Computed values

a-InGaZnO4 at a low density of 4.75 g/cm³, Ga atom (bonded to 4 O; 2.42 Å from the defect) at interstitial H (charge +1; as a hydroxyl; nearest metals Ga at 2.4 Å, Zn at 2.5 Å, Zn at 2.7 Å, Zn at 2.7 Å and Zn at 3.2 Å) | HSE06 on r²SCAN geometries (remark: such values missed their lab check; a learned potential made the glass; the sign means little, as η is near 1) | NQCC C_Q for Ga-71: -18.8 MHz